First-principles data

ωB97M-V/SMD//B3LYP-D4 with no outer waters gives the neutral complex [WCl2(OH)2(H2O)2] in water (spin-1 octahedral complex) a W–Cl Wiberg bond index of 0.57, a W-OH bond order (Wiberg) of 0.90 and a W–OH2 Wiberg bond index of 0.32.
ωB97M-V/SMD//B3LYP-D4 with no outer waters gives [WCl(OH)5]2- in aqueous media (spin-1 octahedral complex) a W–Cl Wiberg bond index of 0.46, a lowest W–OH Wiberg bond index of 0.57 and a largest W–hydroxide Wiberg bond order of 0.63.